With optB88-vdW//rev-vdW-DF2, we obtain for the reaction cyclo[CH2CH2CH2CH2CH2CH2CH2CH2]* → cyclo[CH2CH2CH2CH2CH2CH2CH2CH]* + H* on Ir(100) (remark: not checked against measurements) an energy of reaction with all species adsorbed separately of -0.22 eV.
Calculations on the reaction HfH(cyclo[CCHCHCHCH])Cp(NH)* → HfH(cyclo[CCHCHCHCH])(Cp)* + NH* on Hf/N-terminated HfN(100) with optB88-vdW//rev-vdW-DF2 (remark: this method puts whole depositions too far uphill) yield an energy of reaction with all species adsorbed separately of 1.57 eV.
Calculations on the reaction SiH4* → SiH3* + H* on Si-terminated CoSi2(111) precovered with 6.3 CH2CHCH2 per nm² (1.12 nm² cell) with r2SCAN+rVV10//rev-vdW-DF2 (remark: not checked against measurements; the surface itself rearranges; the layer rearranges into a higher form than its reference, and a lower one may exist; the search may have missed a lower arrangement of the layer) yield an energy of reaction with all species adsorbed separately of 0.27 eV.
With HSE06-D3(BJ)//r2SCAN+rVV10 with a CCSD(T) cluster correction, we obtain for the reaction GeH3* + H* → GeH2* + H2(g) (elimination from an adsorbed fragment; the group's H leaves with the other site's H) at two bonded surface atoms (Ge-GeH3 and Ge-H) on H-terminated Ge(110) except at the reaction site (lateral cell area of 1.36 nm²) (remark: not checked against measurements; other bonds change too) a reaction energy including product desorption of 1.94 eV, a pre-desorption reaction energy (to adsorbed products) of 1.88 eV and a ΔE_des of the gaseous product of 0.06 eV.